Q: What does CAM-B3LYP give for LiInP<sub>2</sub>O<sub>7</sub> in P2<sub>1</sub>, #4?
A: The computed maximum gap around the Fermi energy is 9.505 eV and the computed HOMO-LUMO gap is 9.505 eV.

Task: estimate the HSE06+D3(BJ) result for ZrNbSe<sub>2</sub>Te<sub>2</sub> in P2/m, #10.
Answer: electronic density of states near the Fermi level (within about 0.4 eV) 0.417 states/eV per atom

Q: What does DFT (PBEsol) give for the (110) surface plane of MgScAu<sub>2</sub> in Fm-3m, #225 (14.0 Å film)?
A: The electron work function is 3.87 eV.

Task: estimate the DFT (r2SCAN) result for Ti<sub>2</sub>FeCoSb<sub>2</sub> in R3m, #160 (remark: doubtful).
Answer: net magnetization 0.17 μB/atom

Q: What does DFT-LDA give for Pb substituting for Ru in B2 TiRu (1 in 16)?
A: The electronic density of states near the Fermi level (within about 0.4 eV) is 0.471 states/eV per atom.

Task: estimate the DFT-LDA result for Ge substituting for As in Sc4AsS2 in P21/m (1 in 4) (remark: doubtful: it includes the strain energy of another functional's geometry).
Answer: energy of substitution 1.00 eV

Task: estimate the DFT-LDA result for the (10-10) surface plane of WNi<sub>2</sub> in P6/mmm, #191 (14.0 Å film).
Answer: electronic density of states near the Fermi level (within about 0.2 eV) 0.842 states/eV per atom

Task: estimate the DFT (r2SCAN) result for Fe substituting for Si in Ru<sub>2</sub>Si in Pnma, #62 (1 in 8).
Answer: energy of substitution 2.22 eV

Q: What does hybrid DFT (HSE06) give for the (001) surface of CaSn2Bi2 in Cmcm (9.2 Å film)?
A: The electronic density of states near the Fermi level (within about 0.2 eV) is 0.374 states/eV per atom.

Task: estimate the DFT (r2SCAN) result for AuInSn2 in R3m.
Answer: electronic density of states near the Fermi level (within about 0.2 eV) 0.386 states/eV per atom and average Fermi velocity 9.572 10⁵ m/s

Task: estimate the DFT (r2SCAN) result for the (100) surface plane of HfTi<sub>2</sub>Al<sub>2</sub> in P4/mbm, #127 (11.1 Å film).
Answer: computed electronic band gap 0.00 eV

Task: estimate the DFT (PBEsol) result for the (11-20) surface of MoCrC in P3m1 (7.3 Å film).
Answer: average nearest-neighbor distance 1.957 angstrom, slab thickness d between the centres of the outermost atoms 5.976 angstrom and separation of the closest pair of atoms 1.876 angstrom